First-principles data

| formula | symmetry | system | lab value | method | remark | calculated E$_{g}$^dir [eV] |
|---|---|---|---|---|---|---|
| zinc-blende GaN | F-43m | (110) surface, 7.9 Å film | bulk GaN (zincblende, F-43m): band gap = 3.23 eV (298 K) | PBEsol+D3(BJ) | - | 1.817 |
| ordered ZnS$_{0.6}$Se$_{0.4}$ | R3m, rhombohedral | (11-20) surface plane, 3.9 Å thick layer | - | RPBE | - | 3.350 |
| Si2GeSn | R3m | (11-20) surface, 4.1 Å film, hydrogen-capped | - | MS2 | - | 2.461 |
| Sb$_{4}$AsTe$_{4}$Br | Cm, monoclinic | freestanding sheet, 1L | - | hybrid DFT (HSE06) | - | 1.154 |
| Bi2SbAsSeTe5 | Pm | sheet, 1 layer | - | PBE+D3(BJ) | - | 0.803 |
| Sr$_{2}$NF | - | thin (11-20)-oriented layer, ≈8-Å-thick layer, film plane {110} in the underlying cubic frame | - | DFT (LDA) | - | 0.586 |
| ordered In$_{0.75}$Ga$_{0.25}$Se | Pm, monoclinic | - | - | DFT (LDA) | doubtful: the gap is so narrow that the bands may be crossed or inverted | 0.145 |
| Pb$_{2}$O$_{3}$ | Cmcm, orthorhombic | (010) surface plane, 11.1 Å thick layer | - | vdW-DF2 | - | 1.268 |